{"compound": "hexagonal germanium(IV) oxide", "method": "revPBE", "E_form [eV/atom]": -1.4, "experiment": "formation enthalpy = -131.7 kcal/mol (quartz type)"}
{"compound": "TiRuCN", "space_group": "Cm, #8", "method": "PET-MAD-S 1.6 (machine-learned potential)", "E_form [eV/atom]": -0.5}
{"compound": "InAlO3", "space_group": "R32", "method": "PBE", "E_form [eV/atom]": -2.2}
{"compound": "Ge3CO8", "space_group": "C2, #5", "method": "PBEsol", "E_form [eV/atom]": -1.5}
{"compound": "PtCuAl4", "space_group": "P4/mmm", "method": "vdW-DF-cx", "remark": "doubtful: it includes the strain energy of another functional's geometry", "E_form [eV/atom]": -0.3}
{"compound": "TaMnPtAl", "space_group": "F-43m", "method": "LDA", "E_form [eV/atom]": -0.4}
{"compound": "La2RuTiO6", "space_group": "Fm-3m", "method": "SevenNet-l3i5 (machine-learned potential)", "E_form [eV/atom]": -2.6}
{"compound": "ordered YIn0.5Ga0.5O3", "space_group": "P-6m2, #187", "method": "PBE", "remark": "doubtful: it includes the strain energy of another functional's geometry", "E_form [eV/atom]": -2.6}